Simulation summary

When the reaction C2H2N3* + H2 → triazole + H* at a full inhibitor layer of 1,2,4-triazole (bound by triazole → C2H2N3* + ½ H2; 5.4 per nm²) on Cu (111), bare (surface cell area 1.48 nm²) is calculated with r2SCAN+rVV10 (remark: this method missed its lab check on layers' densities and losses), the reaction energy (from the separated reactants to the adsorbed products) is -0.14 eV, the reaction energy (from the separated reactants to the separated products) is 0.52 eV and the desorption energy of the gaseous product is 0.65 eV. When the reaction Cl* + Hf(MeCp)2Me(OMe) → OMe* + Hf(MeCp)2MeCl (Hf(MeCp)2Me(OMe) = methoxo(methyl)bis(methylcyclopentadienyl)hafnium) on chlorinated monoclinic HfO2(-111), with 2.3 terminal Cl and 6.9 bridging Cl per nm² (1.31 nm² cell) is calculated with optB88-vdW//r2SCAN+rVV10 (remark: not checked against measurements; includes the strain of a crowded layer), the reaction energy (from the separated reactants to the adsorbed products) is -1.15 eV, the reaction energy (from the separated reactants to the separated products) is -0.39 eV and the desorption energy of the gaseous product is 0.76 eV.